Computed values

We ran LAK on RbTe2O6 in Fd-3m (r2SCAN structure) (remark: its Fermi surface is small, so slight doping could change this greatly) and found that its average Fermi velocity is 6.21 ×10⁵ m/s. When NbRh3 in Pm-3m (r2SCAN structure) is calculated with LAK, the average Fermi velocity is 6.45 ×10⁵ m/s. When cubic Laves phase Ni$_2$Hf (relaxed using the r2SCAN functional) is calculated with r2SCAN, the average Fermi velocity is 3.17 ×10⁵ m/s. When Sn$_2$AuLi$_2$ in I4$_1$/amd (relaxed using the r2SCAN functional) is calculated with r2SCAN+SOC, the average Fermi velocity is 8.26 ×10⁵ m/s. When B1 YS (relaxed using the r2SCAN functional) is calculated with r2SCAN+SOC, the average Fermi velocity is 9.69 ×10⁵ m/s. We ran HSE06 on gamma-Nb4N3 in I4/mmm (r2SCAN structure) and found that its average Fermi velocity is 7.70 ×10⁵ m/s. When In$_5$Hf$_2$ in P4/mbm (relaxed using the r2SCAN functional) is calculated with PBEsol, the average Fermi velocity is 4.69 ×10⁵ m/s. We ran PBEsol on Au$_3$SrGe in P4/nmm (relaxed using the r2SCAN functional) and found that its average Fermi velocity is 7.78 ×10⁵ m/s. We ran LAK on InNi$_2$Sc$_2$ in P4/mbm (relaxed using the r2SCAN functional) and found that its average Fermi velocity is 4.41 ×10⁵ m/s. When BiPd in Cmc2$_1$ (r2SCAN cell and atomic positions, with c > a > b) is calculated with HSE06, the average Fermi velocity is 8.59 ×10⁵ m/s. When Ti$_3$SiC$_2$ in P6$_3$/mmc (relaxed using the r2SCAN functional) is calculated with LAK, the average Fermi velocity is 5.80 ×10⁵ m/s. When Ga$_2$V$_3$N in P4$_1$32 (relaxed using the r2SCAN functional) is calculated with LAK (remark: a lower, magnetic state may exist), the average Fermi velocity is 1.67 ×10⁵ m/s. When V5Si3 in I4/mcm (r2SCAN structure) is calculated with r2SCAN, the average Fermi velocity is 2.18 ×10⁵ m/s. We ran PBEsol on Ga$_2$NiY in Cmcm (r²SCAN meta-GGA geometry, axes labelled b, c, a from longest to shortest) and found that its average Fermi velocity is 5.36 ×10⁵ m/s. We ran r2SCAN on L12 InPt$_3$ in Pm$\bar{3}$m (relaxed using the r2SCAN functional) and found that its average Fermi velocity is 4.93 ×10⁵ m/s. When TiP-type HfAs in P63/mmc (r2SCAN structure) is calculated with r2SCAN, the average Fermi velocity is 5.29 ×10⁵ m/s. When Pb in Fm$\bar{3}$m (relaxed using the r2SCAN functional) is calculated with HSE06, the average Fermi velocity is 16.0 ×10⁵ m/s. When IrNb in Pmma (r²SCAN geometry, b < c < a setting) is calculated with PBEsol, the average Fermi velocity is 5.16 ×10⁵ m/s. When Cu$_4$Bi$_7$S$_{12}$ in C2/m (r²SCAN geometry, b < c < a setting) is calculated with LAK, the average Fermi velocity is 5.10 ×10⁵ m/s. When Re$_2$Y in P6$_3$/mmc (relaxed using the r2SCAN functional) is calculated with LAK, the average Fermi velocity is 4.70 ×10⁵ m/s. We ran r2SCAN+SOC on beta-MoGe$_2$ (relaxed using the r2SCAN functional) and found that its average Fermi velocity is 5.38 ×10⁵ m/s. When AuTe₂I in Pmma (relaxed using the r2SCAN functional, b the shortest axis and a the longest) is calculated with r2SCAN (remark: without dispersion, so weakly bound layers or chains may lie too far apart; its Fermi surface is small, so slight doping could change this greatly), the average Fermi velocity is 3.99 ×10⁵ m/s. We ran HSE06 on Ti2AlN in P63/mmc (r2SCAN structure) and found that its average Fermi velocity is 5.33 ×10⁵ m/s. We ran r2SCAN on Re$_4$YSi$_2$ in P4$_2$/mnm (relaxed using the r2SCAN functional) and found that its average Fermi velocity is 4.52 ×10⁵ m/s.